Calculations on the cubic MgAg (100)/cubic cadmium fluoride (111) interface, fit 3 with r2SCAN+rVV10 yield a shortest interfacial contact distance of 1.93 angstrom and a dipole potential step across the interface of -1.07 eV. Calculations on the cubic titanium nitride (100)/rock-salt sodium hydride (100) interface with r2SCAN+rVV10 yield a shortest interfacial contact distance of 2.14 angstrom and a dipole potential step across the interface of 1.48 eV.